DFT results

compound; space group; functional; remark; energy relative to the composition-weighted average of InGa₅P₄As₂ and AlGa₅P₄As₂ in their P3m1 forms [meV per atom]
AlInGa₁₀P₈As₄; No. 8; HSE06; doubtful: it includes the strain energy of another functional's geometry; -2.083